First-principles data

Q: What does r2SCAN+rVV10 give for polar Pca2₁ ZrO2 with cation-site La and anion-site H fractions of 3.12% and 1.56% respectively (stress-free, one quasi-random Zr31LaO63H cell) (remark: not checked against measurements)?
A: The B_VRH is 205 GPa and the polycrystalline shear modulus in the Hill approximation is 105 GPa.